DFT results

compound; symmetry; system; method; result
CaMnO2; #123; at the lattice parameters of CaFeO2; TPSS; "average DOS within approximately ±0.2 eV of the Fermi level 0.293 states/eV per atom; mean Fermi speed 2.881 10⁵ m/s; spin polarization near the Fermi level -45.43 %; highest spin moment of any atom 3.108 μ_B"
Mg2CoCuO6; #146; -; DFT-LDA; "average DOS within approximately ±0.2 eV of the Fermi level 0.822 states/eV per atom; spin polarization near the Fermi level -11.89 %; highest spin moment of any atom 0.801 μ_B"